Calculations on Pt migration by the interstitial mechanism in wurtzite ZnO [P63mc] (path: the lowest for long-range travel within one plane, charge +1) with DFT (r2SCAN) (remark: a rival form or path lies close; not checked against measurements) yield a migration volume (positive if pressure raises the barrier) of -0.8 Å³.

Calculations on vacancy-assisted diffusion of substitutional Mg on Y sites in bixbyite Y₂O₃ (path: the lowest for long-range travel, charge -4) with hybrid DFT (HSE06) (remark: the pair may not be bound; a rival form or path lies close; not checked against measurements) yield a migration volume (positive if pressure raises the barrier) of -3.4 Å³, a slope of the migration barrier with tensile biaxial strain in the (001) plane (minimum over orientations) of -42 meV/%, a slope of the migration barrier with tensile biaxial strain in the (001) plane (maximum over orientations) of 181 meV/%, a slope of the migration barrier with tensile strain under uniaxial stress along [110] (minimum over orientations) of -51 meV/% and a slope of the migration barrier with tensile strain under uniaxial stress along [110] (maximum over orientations) of 101 meV/%.